At the DFT-PBEsol level, rhombohedral ScCsTe2 [R-3m, rhombohedral] shows a lowest zone-centre optic mode frequency (negative when imaginary) of 55.38 1/cm. At the SevenNet-0 (machine-learned potential) level, rhombohedral AlNi2Fe2 [R-3m, rhombohedral] shows a formation energy from the elements of -0.30 eV atom⁻¹. At the DFT-PBEsol level, tetragonal MgSrK2P2 [P-4m2, tetragonal] shows an average volume per atom of 29.4 Å³ per atom. At the DFT-r2SCAN level, tetragonal AlZnTi2 [P4/mmm, tetragonal] shows an average volume per atom of 15.6 Å³ per atom. According to HSE03, PdAlSn [F-43m] (remark: without LO-TO splitting) has a highest-frequency Γ mode without LO–TO splitting of 206 1/cm. According to DFT-r2SCAN, monoclinic BiLu2AsO8 [C2, monoclinic] (remark: without LO-TO splitting) has a highest-frequency Γ mode without LO–TO splitting of 781 1/cm. According to DFT-HSE06, monoclinic BiLaRb2TeS3 [Pm, monoclinic] (remark: doubtful) has a CBM effective mass of 0.33 mₑ. At the HISS level, cubic Hf3N4 [I-43d, cubic] (+3% uniaxial strain along [110], other dimensions held) shows a lowest zone-centre optic mode frequency (negative when imaginary) of 85.59 1/cm. At the DFT-r2SCAN level, tetragonal Al3AgFe2 [P4/mmm, tetragonal] shows a magnetic moment of 0.17 μB/atom. At the PBEsol+DMFT level, cubic MoSi [P213, cubic] shows a largest long-lived d-shell local moment in the paramagnetic state of 0.138 Bohr magnetons, a largest instantaneous d-electron local moment of 1.744 Bohr magnetons and a mass enhancement m*/m of 1.122. At the DFT-PBEsol level, tetragonal CdK3H5 [I4/mcm, tetragonal] shows a lowest zone-centre optic mode frequency (negative when imaginary) of 52.50 1/cm, a relative permittivity εr (electronic contribution, averaged over directions) of 3.202, an orientationally averaged refractive index in the long-wavelength limit of 1.790 and a birefringence Δn (ne − no) of 0.025. At the DFT-HSE06 level, rhombohedral Ge3Si7 [R3m, rhombohedral] (-0.75% biaxial strain in the (0001) plane) shows an a-axis length of 3.865 Å, a unit cell dimension c of 47.81 Å, a D_calc of 3.338 g cm⁻³, an average nearest-neighbor distance of 2.361 Å, a shortest bond length from Si to its first coordination sphere of 2.346 Å and a largest Si–ligand distance in the first coordination shell of 2.405 Å. At the DFT-PBEsol level, cubic TaRbF6 [Fm-3m, cubic] (+1% uniaxial strain along [001]) shows an average volume per atom of 26.3 Å³ per atom. At the DFT-PBEsol level, TiNbCoSi2 [I-4m2] (remark: without LO-TO splitting) shows a highest-frequency Γ mode without LO–TO splitting of 552 1/cm. At the DFT-PBEsol level, cubic AlAg7 [Fm-3m, cubic] shows a Hill-averaged Poisson ratio of 0.347, a vL (polycrystal) of 4.203 km/s, a transverse wave speed cT in a polycrystalline solid of 2.036 km/s and a ΘD (elastic) of 267.7 K. At the DFT-r2SCAN level, MgLa2GeO6 [R-3] (+1% uniaxial strain along [11-20]) (remark: doubtful: the cells may differ in a second way, such as a distortion that only some of them made, so their differences needn't come from the stated change) shows a lowest zone-centre optic mode frequency (negative when imaginary) of 51.54 1/cm.